With r2SCAN+rVV10, we obtain for one Sr atom on a perfect, vacancy-free 1H-WS2 ML sheet (freestanding) (at the saddle point for penetration through the sheet) a deformation energy of the sheet of 11.64 eV.

With r2SCAN+rVV10, we obtain for one Au atom on a free-standing h-BN sheet, one layer thick, with a 21.8° grain boundary built from 5-7 dislocation cores with B-B bonds (at the saddle point for penetration through the sheet) a deformation energy of the sheet of 9.74 eV.